Ni(CH2CHCH2)2* → Ni(CH2CHCH2)* + CH2CHCH2* on the Ni/Si-terminated NiSi(111) surface with 7.8 preadsorbed Ni atoms/nm², 1.16 nm² of surface per periodic cell by RPBE//rev-vdW-DF2 (remark: the barrier may be far too high, as the path may not begin at the reactant's lowest pose; it binds differently on the clean surface) => ΔΔE_TS (covered − clean, each vs. gas phase) -0.77 eV
reaction AlH(CH3)2* → Al(CH3)2* + H* on Al-terminated θ-CuAl2(001) precovered with 2.2 dmap per nm², 1.83 nm² cell, dmap: 1-dimethylamino-2-propoxide by rev-vdW-DF2 (remark: this method missed its lab check on clean surfaces' barriers; the surface itself rearranges; it binds differently on the clean surface; the clean surface's cell may differ in width) => ΔΔE_TS (covered − clean, each vs. gas phase) 0.25 eV
the reaction MoO2I2* + Si* → MoO2I* + SiI* on Mo(110) precovered with 10.7 Si per nm², 1.12 nm² cell by r2SCAN+rVV10//rev-vdW-DF2 (remark: the same calculation in rev-vdW-DF2 missed its lab check on clean surfaces' barriers; a lower path, on which other bonds change too, may exist; only an estimate, as no saddle converged; a reactant or product has no intact minimum; further bonds break past the saddle) => ΔΔE_TS (covered − clean, each vs. gas phase) 2.82 eV
reaction Rh(CH2CHCHCH2)(Cp)* + H* → Rh(CH2CHCHCH2)* + CpH* on Rh(111) precovered with 12.7 H per nm², 1.57 nm² of surface per periodic cell by rev-vdW-DF2 (remark: this method missed its lab check on clean surfaces' barriers; the clean surface's value is doubtful; the barrier may be too low, as DFT didn't follow the whole path; the clean surface's cell may differ in width) => ΔΔE_TS (covered − clean, each vs. gas phase) 0.21 eV
surface reaction HCHO(ads) → HCO(ads) + H(ads) on Cp-covered Ir(111) (1.9 Cp nm⁻²), 1.61 nm² of surface per periodic cell by r2SCAN+rVV10//rev-vdW-DF2 (remark: the same calculation in rev-vdW-DF2 missed its lab check on clean surfaces' barriers; the layer has a lower arrangement that the search missed; the saddle is mainly another motion than the bond's breaking; the clean surface's cell may differ in width; the clean surface's value is doubtful) => ΔΔE_TS (covered − clean, each vs. gas phase) 0.00 eV
the reaction SiH3N(CH3)2* → SiH2N(CH3)2* + H* on Si-terminated NiSi2(111) precovered with 1.7 PF3 per nm², 1.15 nm² cell by rev-vdW-DF2 (remark: this method missed its lab check on clean surfaces' barriers; the barrier may be too high, as the path starts above the reactants' lowest state; the saddle has no imaginary mode on a rigid slab) => ΔΔE_TS (covered − clean, each vs. gas phase) -0.14 eV
reaction Ru(C2H5)Cp(CO)2* → Ru(C2H5)(CO)2* + (Cp)* on Ru(10-15) precovered with 8.9 CO per nm², 1.69 nm² of surface per periodic cell by r2SCAN+rVV10//rev-vdW-DF2 (remark: the same calculation in rev-vdW-DF2 missed its lab check on clean surfaces' barriers; the barrier may be far too high, as the path may not begin at the reactant's lowest pose; DFT didn't follow the whole path; it binds differently on the clean surface; the clean surface's value is doubtful) => ΔΔE_TS (covered − clean, each vs. gas phase) 1.29 eV
reaction Mo((CH3)3CN)2(N(CH3)2)2* → Mo((CH3)3CN)(N(CH3)2)2* + (CH3)3CN* on Si-terminated tetragonal MoSi2(112) precovered with 4.8 Cl per nm², 1.65 nm² of surface per periodic cell by r2SCAN+rVV10//rev-vdW-DF2 (remark: the same calculation in rev-vdW-DF2 missed its lab check on clean surfaces' barriers; the surface itself rearranges; the layer rearranges into a higher form than its reference, and a lower one may exist; the clean surface was searched harder than the layer; only an estimate, as no saddle converged; it binds differently on the clean surface; the clean surface's value is doubtful) => ΔΔE_TS (covered − clean, each vs. gas phase) 1.92 eV